Calculations on the reaction OH(surface) + 1/2 F2(g) → F(surface) + 1/2 O2(g) + 1/2 H2(g) on F-for-OH exchanged GaN(10-10) at 2.0 per nm², with one OH on each top Ga and one H on each top N before the exchange (0.99 nm² cell) with HSE06//r2SCAN+rVV10 (remark: not checked against measurements) yield a coverage-averaged reaction energy, 0 → this coverage of -0.58 eV.
With rev-vdW-DF2//r2SCAN+rVV10, we obtain for the reaction 1/2 I2(g) → I(surface) on initially bare Si(100), with buckled dimers (p(2×2)), after adsorbing 8.5 I per nm² (1.18 nm² cell) (remark: r2SCAN+rVV10 missed its lab check on metals; a rebuilt layer, which a real surface needn't reach) a coverage-averaged reaction energy, 0 → this coverage of -1.33 eV and a mean reaction energy between 6.8 nm⁻² and this coverage of 0.34 eV.
With r2SCAN+rVV10, we obtain for the reaction O(surface) + 2 HF(g) → 2 F(surface) + H2O(g) on restructured clean m-ZrO2(001) after substituting 2 F for each of 0.9 O atoms per nm² (1.07 nm² cell) (remark: not checked against measurements; a rebuilt layer, which a real surface needn't reach) a coverage-averaged reaction energy, 0 → this coverage of -3.08 eV.
Calculations on the reaction Cl(g) → Cl(surface) on palladium (100) surface, bare before adsorption, with 19.8 × 10¹⁴ Cl atoms/cm² adsorbed (1.21 nm² cell) with r2SCAN+rVV10 (remark: this method missed its lab check; a rebuilt layer, which a real surface needn't reach; its electronic state is in doubt; r2SCAN+rVV10's magnetism here may be an artefact) yield a coverage-averaged reaction energy, 0 → this coverage of -2.61 eV.
With HSE06//r2SCAN+rVV10, we obtain for the reaction HCl(g) → HCl(surface, split or whole) on (001)-oriented anatase-phase TiO2 with HCl adsorbed on its previously bare surface at an areal density of 10.9 nm⁻² (1.28 nm² cell) (remark: not checked against measurements; a rebuilt layer, which a real surface needn't reach; the starting surface has a lower form) a coverage-averaged reaction energy, 0 → this coverage of -0.79 eV and a mean reaction energy between 7.0 nm⁻² and this coverage of -0.34 eV.
Calculations on the reaction Cl(g) → Cl(surface) on rhodium (100) surface, bare before adsorption, with 20.9 × 10¹⁴ Cl atoms/cm² adsorbed (1.15 nm² cell) with rev-vdW-DF2//r2SCAN+rVV10 (remark: r2SCAN+rVV10 missed its lab check; a rebuilt layer, which a real surface needn't reach; r2SCAN+rVV10's magnetism here may be an artefact) yield a coverage-averaged reaction energy, 0 → this coverage of -2.59 eV.
Calculations on the reaction 1/2 H2(g) → H(surface) on β-Si3N4(10-10) with 9.1 × 10¹⁴ H atoms/cm² adsorbed on the previously clean surface (1.32 nm² cell) with HSE06//r2SCAN+rVV10 (remark: not checked against measurements; a rebuilt layer, which a real surface needn't reach) yield a coverage-averaged reaction energy, 0 → this coverage of -1.59 eV and a mean reaction energy between 6.0 nm⁻² and this coverage of -1.43 eV.
With r2SCAN+rVV10, we obtain for the reaction H(g) → H(surface) on initially bare rutile SnO2(110), after adsorbing 3.1 H per nm² (1.29 nm² cell) (remark: not checked against measurements; a rebuilt layer, which a real surface needn't reach; electrons probably enter the slab's conduction band, so it's sensitive to the cell and method; sensitive to the slab's thickness) a coverage-averaged reaction energy, 0 → this coverage of -3.28 eV.